r²SCAN+rVV10 run on α-cristobalite SiO2(101) slab with 4.9 single Si–OH groups per square nanometer of surface, reaction O-GaMe2* + tBuOH → O-GaMe(OtBu)* + CH4 (co-reactant's ligand exchange; following O-H* + GaMe3 → O-GaMe2* + CH4; the grafted Ga is bonded to one O and one OH of the surface), periodic cell with a 1.63 nm² cross section (remark: this method missed its lab check on barriers) finished: activation barrier (from the adsorbed state) = 1.16 eV, transition-state energy (relative to the separated reactants) = 0.08 eV, reverse barrier (from the adsorbed products) = 1.06 eV